mBEEF predicts that Ru$_{2}$PtNiAl$_{4}$ [P4mm, #99] (at the lattice parameters of Ru$_{2}$CoNiAl$_{4}$) has a DOS within ~0.2 eV of E$_{F}$ of 0.335 states/eV per atom. PBEsol gives Sc$_{2}$Pd$_{3}$Ag [P4mm, #99] an average volume per atom of 17 Å³ per atom.